Calculations on (HfO2)0.71(Nb2O5)0.29 glass with r²SCAN+rVV10 (remark: a learned potential made the glass; this method failed its lab check; its conductivities tend to be low) yield an Allen–Feldman thermal conductivity κ_AF at 300 K of 0.800 W/(m·K) and a thermal diffusivity coefficient at 300 K of 0.334 mm²/s. Calculations on (Ga2O3)0.274(SnO2)0.51(ZnO)0.217 glass with r²SCAN+rVV10 (remark: a learned potential made the glass; this method failed its lab check; its conductivities tend to be low) yield an Allen–Feldman thermal conductivity κ_AF at 300 K of 0.822 W/(m·K) and a thermal diffusivity coefficient at 300 K of 0.321 mm²/s. With r²SCAN+rVV10, we obtain for (SiO2)0.563(Al2O3)0.149(BaO)0.287 glass (remark: a learned potential made the glass; this method failed its lab check; its conductivities tend to be low) an Allen–Feldman thermal conductivity κ_AF at 300 K of 0.661 W/(m·K) and a thermal diffusivity coefficient at 300 K of 0.361 mm²/s. Calculations on amorphous Sb40P9Se51 with r²SCAN+rVV10 (remark: a learned potential made the glass; this method failed its lab check; its conductivities tend to be low) yield an Allen–Feldman thermal conductivity κ_AF at 300 K of 0.175 W/(m·K) and a thermal diffusivity coefficient at 300 K of 0.132 mm²/s. Calculations on amorphous Si42C41H17 at 1.916 g/cm³ with r²SCAN+rVV10 (remark: a learned potential made the glass; this method failed its lab check; its conductivities tend to be low) yield an Allen–Feldman thermal conductivity κ_AF at 300 K of 0.763 W/(m·K) and a thermal diffusivity coefficient at 300 K of 0.493 mm²/s. With r²SCAN+rVV10, we obtain for (SnO2)0.73(ZnO)0.27 glass (remark: a learned potential made the glass; this method failed its lab check; its conductivities tend to be low) an Allen–Feldman thermal conductivity κ_AF at 300 K of 0.817 W/(m·K) and a thermal diffusivity coefficient at 300 K of 0.324 mm²/s. With r²SCAN+rVV10, we obtain for amorphous In19Sn11Se70 (remark: a learned potential made the glass; this method failed its lab check; its conductivities tend to be low) an Allen–Feldman thermal conductivity κ_AF at 300 K of 0.175 W/(m·K) and a thermal diffusivity coefficient at 300 K of 0.127 mm²/s. Calculations on Si0.63Ba0.37O0.636N0.662 glass with r²SCAN+rVV10 (remark: a learned potential made the glass; this method failed its lab check; its conductivities tend to be low) yield an Allen–Feldman thermal conductivity κ_AF at 300 K of 0.561 W/(m·K) and a thermal diffusivity coefficient at 300 K of 0.317 mm²/s. Calculations on (Al2O3)0.246(BaO)0.435(La2O3)0.203(SiO2)0.116 glass with r²SCAN+rVV10 (remark: a learned potential made the glass; this method failed its lab check; its conductivities tend to be low) yield an Allen–Feldman thermal conductivity κ_AF at 300 K of 0.588 W/(m·K) and a thermal diffusivity coefficient at 300 K of 0.304 mm²/s. With r²SCAN+rVV10, we obtain for Al0.58Si0.35Ba0.07O0.82N0.547 glass (remark: a learned potential made the glass; this method failed its lab check; its conductivities tend to be low) an Allen–Feldman thermal conductivity κ_AF at 300 K of 1.16 W/(m·K) and a thermal diffusivity coefficient at 300 K of 0.536 mm²/s. With r²SCAN+rVV10, we obtain for amorphous Zn46In26Sn15Ga13 oxide (remark: a learned potential made the glass; this method failed its lab check; its conductivities tend to be low) an Allen–Feldman thermal conductivity κ_AF at 300 K of 0.825 W/(m·K) and a thermal diffusivity coefficient at 300 K of 0.311 mm²/s. With r²SCAN+rVV10, we obtain for (Ga2O3)0.221(In2O3)0.207(SnO2)0.3(ZnO)0.271 glass (remark: a learned potential made the glass; this method failed its lab check; its conductivities tend to be low) an Allen–Feldman thermal conductivity κ_AF at 300 K of 0.788 W/(m·K) and a thermal diffusivity coefficient at 300 K of 0.309 mm²/s. Calculations on amorphous In55Zn39Ga6 oxide with r²SCAN+rVV10 (remark: a learned potential made the glass; this method failed its lab check; its conductivities tend to be low) yield an Allen–Feldman thermal conductivity κ_AF at 300 K of 0.770 W/(m·K) and a thermal diffusivity coefficient at 300 K of 0.302 mm²/s. With r²SCAN+rVV10, we obtain for Si42C42N16 glass (at.%, density 2.716 g/cm³) (remark: a learned potential made the glass; this method failed its lab check; its conductivities tend to be low) an Allen–Feldman thermal conductivity κ_AF at 300 K of 1.28 W/(m·K) and a thermal diffusivity coefficient at 300 K of 0.630 mm²/s. Calculations on (In2O3)0.6(Ga2O3)0.218(SnO2)0.182 glass with r²SCAN+rVV10 (remark: a learned potential made the glass; this method failed its lab check; its conductivities tend to be low) yield an Allen–Feldman thermal conductivity κ_AF at 300 K of 0.813 W/(m·K) and a thermal diffusivity coefficient at 300 K of 0.321 mm²/s. With r²SCAN+rVV10, we obtain for Si21C51H28 glass (at.%, density 2.037 g/cm³) (remark: a learned potential made the glass; the alloy has partly unmixed; this method failed its lab check; its conductivities tend to be low) an Allen–Feldman thermal conductivity κ_AF at 300 K of 0.761 W/(m·K) and a thermal diffusivity coefficient at 300 K of 0.425 mm²/s. Calculations on Al0.54Y0.46O1.245N0.17 glass with r²SCAN+rVV10 (remark: a learned potential made the glass; this method failed its lab check; its conductivities tend to be low) yield an Allen–Feldman thermal conductivity κ_AF at 300 K of 0.941 W/(m·K) and a thermal diffusivity coefficient at 300 K of 0.406 mm²/s. With r²SCAN+rVV10, we obtain for amorphous Ga15Sb13Te72 (remark: a learned potential made the glass; this method failed its lab check; its conductivities tend to be low) an Allen–Feldman thermal conductivity κ_AF at 300 K of 0.141 W/(m·K) and a thermal diffusivity coefficient at 300 K of 0.121 mm²/s. Calculations on Si0.49Y0.3Al0.21O1.023N0.481 glass with r²SCAN+rVV10 (remark: a learned potential made the glass; this method failed its lab check; its conductivities tend to be low) yield an Allen–Feldman thermal conductivity κ_AF at 300 K of 0.862 W/(m·K) and a thermal diffusivity coefficient at 300 K of 0.404 mm²/s. Calculations on Ge32Sb33Te35 glass with r²SCAN+rVV10 (remark: a learned potential made the glass; this method failed its lab check; its conductivities tend to be low) yield an Allen–Feldman thermal conductivity κ_AF at 300 K of 0.159 W/(m·K) and a thermal diffusivity coefficient at 300 K of 0.124 mm²/s. Calculations on non-crystalline Hf<sub>0.77</sub>Al<sub>0.15</sub>Zr<sub>0.08</sub>O<sub>x</sub>N<sub>y</sub> (N/(N+O) = 0.42) with r²SCAN+rVV10 (remark: a learned potential made the glass; this method failed its lab check; its conductivities tend to be low) yield an Allen–Feldman thermal conductivity κ_AF at 300 K of 0.819 W/(m·K) and a thermal diffusivity coefficient at 300 K of 0.330 mm²/s. With r²SCAN+rVV10, we obtain for (Al2O3)0.55(MgO)0.45 glass (remark: a learned potential made the glass; this method failed its lab check; its conductivities tend to be low) an Allen–Feldman thermal conductivity κ_AF at 300 K of 1.53 W/(m·K) and a thermal diffusivity coefficient at 300 K of 0.605 mm²/s. Calculations on amorphous Ge18Sn13Sb6Se63 with r²SCAN+rVV10 (remark: a learned potential made the glass; this method failed its lab check; its conductivities tend to be low) yield an Allen–Feldman thermal conductivity κ_AF at 300 K of 0.157 W/(m·K) and a thermal diffusivity coefficient at 300 K of 0.119 mm²/s. Calculations on amorphous Si85Y9Al6 oxynitride with 37% N with r²SCAN+rVV10 (remark: a learned potential made the glass; this method failed its lab check; its conductivities tend to be low) yield an Allen–Feldman thermal conductivity κ_AF at 300 K of 0.997 W/(m·K) and a thermal diffusivity coefficient at 300 K of 0.518 mm²/s. Calculations on (ZrO2)0.67(TiO2)0.33 glass with r²SCAN+rVV10 (remark: a learned potential made the glass; this method failed its lab check; its conductivities tend to be low) yield an Allen–Feldman thermal conductivity κ_AF at 300 K of 1.08 W/(m·K) and a thermal diffusivity coefficient at 300 K of 0.420 mm²/s. Calculations on amorphous Si78Ge12Al10 oxide with r²SCAN+rVV10 (remark: a learned potential made the glass; this method failed its lab check; its conductivities tend to be low) yield an Allen–Feldman thermal conductivity κ_AF at 300 K of 0.829 W/(m·K) and a thermal diffusivity coefficient at 300 K of 0.497 mm²/s. Calculations on (HfO2)0.675(Al2O3)0.183(SiO2)0.071(TiO2)0.071 glass with r²SCAN+rVV10 (remark: a learned potential made the glass; this method failed its lab check; its conductivities tend to be low) yield an Allen–Feldman thermal conductivity κ_AF at 300 K of 0.856 W/(m·K) and a thermal diffusivity coefficient at 300 K of 0.341 mm²/s. Calculations on (ZrO2)0.614(Ta2O5)0.136(TiO2)0.25 glass with r²SCAN+rVV10 (remark: a learned potential made the glass; this method failed its lab check; its conductivities tend to be low) yield an Allen–Feldman thermal conductivity κ_AF at 300 K of 0.935 W/(m·K) and a thermal diffusivity coefficient at 300 K of 0.380 mm²/s. Calculations on (TiO2)0.61(SiO2)0.39 glass with r²SCAN+rVV10 (remark: a learned potential made the glass; this method failed its lab check; its conductivities tend to be low) yield an Allen–Feldman thermal conductivity κ_AF at 300 K of 0.961 W/(m·K) and a thermal diffusivity coefficient at 300 K of 0.446 mm²/s. With r²SCAN+rVV10, we obtain for amorphous In72Sn22Zn6 oxide (remark: a learned potential made the glass; this method failed its lab check; its conductivities tend to be low) an Allen–Feldman thermal conductivity κ_AF at 300 K of 0.780 W/(m·K) and a thermal diffusivity coefficient at 300 K of 0.315 mm²/s. With r²SCAN+rVV10, we obtain for (Ta2O5)0.5(Nb2O5)0.35(La2O3)0.15 glass (remark: a learned potential made the glass; this method failed its lab check; its conductivities tend to be low) an Allen–Feldman thermal conductivity κ_AF at 300 K of 0.656 W/(m·K) and a thermal diffusivity coefficient at 300 K of 0.303 mm²/s. With r²SCAN+rVV10, we obtain for (ZrO2)0.435(Ta2O5)0.184(Al2O3)0.177(HfO2)0.204 glass (remark: a learned potential made the glass; this method failed its lab check; its conductivities tend to be low) an Allen–Feldman thermal conductivity κ_AF at 300 K of 0.874 W/(m·K) and a thermal diffusivity coefficient at 300 K of 0.356 mm²/s.